AlBN2 (P-3m1) | TPSS | calculated band gap: 0.00 eV
AlB3N2As2 (P3m1), in the unit cell of AlB3N2P2 | r2SCAN+rVV10 | calculated band gap: 0.00 eV
Ni2CoMn (Pmmm), biaxially strained by +1.5% in the (010) plane | PET-OMat-S (machine-learned potential) | volume: 11.5 Å³ per atom
W4S5Se3 (Pm), Pm ordered phase, 18% dissimilar pairs | PET-OMAD-S+D3(BJ) (machine-learned potential) | volume: 17.4 Å³ per atom
TaHfC2 (P4/mmm), under an applied pressure of 20 GPa | GGA-PBE | change in volume: -6.053 %
MoTiCN (P3m1), uniaxial strain ε = +1% along [1-100] | CHGNet 0.3.0 (machine-learned potential) | energy relative to the unstrained cell: -0.051 meV/atom | uniaxial stress, positive in tension: 1.443 GPa
Mo2SSe2Te (P3m1), biaxially strained by +1.5% in the (0001) plane | PBE+D3(BJ) (remark: doubtful) | mean electron mass: 0.63 electron masses
HfSrSb6 (Cm), under an applied pressure of 6 GPa | GGA-PBE | longest distance from Hf to its first shell of neighbours: 3.113 Å | change in volume: -11.41 %